{"formula": "BiSb3TeS5", "sg": "Pm, No. 6", "xc": "DFT (r2SCAN)", "remark": "doubtful: it includes the strain energy of another functional's geometry", "energy of mixing from BiSb3S6 and BiSb3Te6 in the P21/m structure [meV/atom]": 29.34}